{"formula": "Hf₂PtS₃Se₃", "case": "neutral S monovacancy (VS) (site 2 of 3) in a sheet, calculated in a cell of 27 atoms", "xc": "TM", "electron affinity [eV]": 5.37}
{"formula": "Fe3Pt", "sg": "P63/mmc", "case": "(10-10) surface, 11.2 Å film", "xc": "hybrid DFT (HSE06)", "remark": "doubtful: it includes the strain energy of another functional's geometry", "surface energy per unit area [J m⁻²]": 1.85}
{"formula": "chalcopyrite copper aluminium diselenide", "sg": "#122", "case": "Cu-site P (PCu), substitution level 1/10", "xc": "DFT (r2SCAN)", "length of lattice vector c [Å]": 11.02, "average nearest-neighbor distance at the 4-coordinate dopant site [Å]": 2.487, "volume change per atom [%]": 1.223}
{"formula": "TiBr2", "case": "V substituting for Ti in a sheet, 8.33% V", "xc": "DFT (PBEsol)", "cell spin magnetic moment [μ_B]": 1, "largest local magnetic moment (spin contribution) [μ_B]": 0.498}
{"formula": "disilicon carbide (110) surface", "sg": "#141", "case": "5.7 Å slab", "xc": "hybrid DFT (HSE06)", "calculated bandgap energy [eV]": 0.00}
{"formula": "Zr₅Si₃", "sg": "#162", "case": "Si-site Sb (SbSi), substitution level 1/18", "xc": "DFT (PBEsol)", "electronic density of states near the Fermi level (within about 0.4 eV) [states/eV per atom]": 0.532}
{"formula": "SrYCr2O8", "sg": "I-4m2", "case": "neutral O vacancy (site 1 of 2), 36-atom cell", "xc": "DFT (PBEsol)", "electronic density of states near the Fermi level (within about 0.4 eV) [states/eV per atom]": 0.451, "degree of spin polarisation around E_F [%]": 70.25, "cell spin magnetic moment [μ_B]": 4.966}
{"formula": "Pt2NiCu2Al7", "sg": "Cm", "xc": "DFT (r2SCAN)", "bulk modulus [GPa]": 125}